Computed values

| Formula | Symmetry | Functional | Result |
|---|---|---|---|
| LaIrRh | Imma | r²SCAN | total EPC strength λ 0.315; electronic mean free path at room temperature 6.385 nm |
| Ta2WMo | P4/mmm | EAM (force field) | lowest zone-centre optic mode frequency (negative when imaginary) 108.4 1/cm |
| ordered HgAs1.5P0.5 | Pc, monoclinic | GGA-PBEsol | compression modulus 53 GPa |
| Cd2HgZnTeSe2S | Pm | GGA-PBEsol | volume per atom 27.1 Å^3/atom |